Calculated properties

Formula; Symmetry; Case; Functional; Remark; Smallest-magnitude principal value of the ¹⁷O hyperfine tensor [MHz]; Intermediate-magnitude principal value of the ¹⁷O hyperfine tensor [MHz]; Largest-magnitude principal value of the ¹⁷O hyperfine tensor [MHz]; Core correction A_1c to the ¹⁷O Fermi-contact hyperfine coupling [MHz]
baddeleyite-type HfO2; -; Hf-site Sn paired with Hf-site Mg, charge -1, spin 1/2, about C1 symmetry, nucleus: O with 3 Hf at 2.03 to 2.16 Å, 2.81 Å from the atom with the most spin; HSE06; this charge is never the stable one; -0.17; -0.51; -20.2; 5.47
alpha-quartz SiO2; P3221; Ga on Si's site next to P on Si's site, charge +1, spin 1/2, about C1 symmetry, nucleus: O with 2 Si at 1.59 to 1.64 Å, 2.59 Å from the atom with the most spin; HSE06; HSE06, which gave the structure, may spread the hole too far; 5.39; 5.68; -15.1; 5.50